Computed values

Formula  System  Method  Remark  Shortest bond length Ga-O [Å]  Longest bond length Ga-O [Å]  Bond length Ga-N (to the adsorbate) [Å]
pristine (010) facet of β-phase Ga2O3  surface Ga atom (bonded to 3 O, and to N of the adsorbate; level with the adsorbate-free surface's top heavy atom) beside intact adsorbed SiMe3(NMe2), θ = 0.73 nm⁻²  r2SCAN+rVV10  the surface is metastable, as it has a lower form  1.77  1.87  2.06